Computed values

## Cs₂Pu₂ZrS₆ (C2/m)
r2SCAN+rVV10 results
calculated lowest direct bandgap: 0.88 eV
calculated SOC-corrected band gap: 0.72 eV

## C₁₁H₁₄O₈ (P2₁)
hybrid DFT (HSE06) results
calculated lowest direct bandgap: 5.84 eV
calculated SOC-corrected band gap: 5.84 eV